DFT results

CsScTe3O8 (P-1) by DFT-r2SCAN => main component Vzz of the EFG tensor at Cs 5.40 ×10²¹ V/m², Cs-site field-gradient asymmetry parameter 0.70, Cs NQCC (absolute value) 0.448 MHz, highest nuclear quadrupole resonance frequency of cesium 0.091 MHz
La3N2Se (Cmcm) by DFT-r2SCAN => E_f -1.72 eV per atom
KCaPSe4 (P21/m) by DFT-HSE06 => calculated lowest direct bandgap 2.59 eV, calculated band gap including spin-orbit coupling 2.45 eV
DyPt8P2 (C2/m) by DFT-r2SCAN => resistivity × MFP, worst axis 23.4 ×10⁻¹⁶ Ω m²
imiterite Ag2HgS2 by DFT-r2SCAN => DOS effective mass md* of the conduction band 0.19 m₀, effective density of states in the conduction band at 300 K 2e+18 cm⁻³, energy of the next conduction band above the lowest one 1.69 eV, effective mass of a hole (m*h) 1.3 m₀, density of states effective mass of holes 2.2 m₀, valence band effective density of states Nv at 300 K 7.9e+19 cm⁻³
ZrPd4Zn3 (R-3m) by DFT-r2SCAN => avg. Bader charge (Zr) 1.76 e, avg. Bader charge (Pd) -0.71 e, avg. Bader charge (Zn) 0.36 e
Rb2Mg2InCl7 (I4/mmm) by r2SCAN+rVV10 => mean atomic volume 26.4 Å³ per atom
LaYO3 (C2) by r2SCAN shifted to the HSE06 gap => direct absorption onset at α = 1 μm⁻¹ 5.13 eV, calculated E_onset − Eg 0.29 eV, direct absorption onset at α = 10 μm⁻¹ 5.95 eV, direct absorption coefficient at 589 nm 0.00 per μm, ideal solar cell efficiency for a 0.5 μm thick absorber with direct absorption only 0.0 %
C9H13ClO4 (P21) by r2SCAN+rVV10 => mean atomic volume 9.1 Å³ per atom
Zr2Co2Ir2ZnIn (P-4m2) by DFT-r2SCAN => magnetic moment per atom 0.00 μB/atom
YAgZn (P63/mmc) by DFT-r2SCAN => bulk modulus B0 70 GPa
Cs2AgRuCl6 (Fm-3m) by r2SCAN+rVV10 => per-atom electron population of the occupied Cl(3p) states 5.5, occupied Cl 3p band center relative to the valence band maximum -3.20 eV